Simulation summary

Formula; Symmetry; Functional; Number of electrons in occupied 3d states per Ni atom; Ni 3d-band center vs. E_F (occupied states) [eV]; Number of electrons in occupied 4d states per Rh atom; Rh 4d-band center vs. E_F (occupied states) [eV]; Number of electrons in occupied 4s states per Ga atom; Ga 4s-band center vs. E_F (occupied states) [eV]
Ni3RhGa4; R3, #146; DFT-r2SCAN; 8.9; -1.85; 8.4; -2.79; 1.1; -7.03